| formula | symmetry | theory | energy of formation [eV per atom] |
|---|---|---|---|
| Ag3OsO6 | R-3 | r2SCAN meta-GGA | -0.49 |
| trigonal BaSr$_4$O$_5$ | P$\bar{3}$m1 | r2SCAN meta-GGA | -2.92 |
| tetragonal InSn$_2$Sb | I$\bar{4}$2d | r2SCAN+rVV10 | 0.01 |
| Re5CN | P-6m2 | r2SCAN meta-GGA | -0.08 |
| tetragonal CaSbS$_2$F | P4/nmm | vdW-DF3-opt2 | -1.85 |
| Nb10NiSi5 | I422 | r2SCAN meta-GGA | -0.61 |
| monoclinic Cs$_3$Na$_2$Ti$_8$O$_{18}$ | Cm | r2SCAN meta-GGA | -2.99 |
| rhombohedral B$_6$Sb | R$\bar{3}$m | r2SCAN meta-GGA | 0.00 |
| orthorhombic Sr$_2$InAlO$_5$ | Ima2 | r2SCAN meta-GGA | -2.82 |
| orthorhombic Hg$_2$CdSe$_2$S | Cmc2$_1$ | r2SCAN+rVV10 | -0.39 |
| Cd4Te2SeS | I-42m | r2SCAN+rVV10 | -0.61 |
| triclinic Ca$_2$Mo$_3$O$_8$ | P$\bar{1}$ | r2SCAN+U | -2.47 |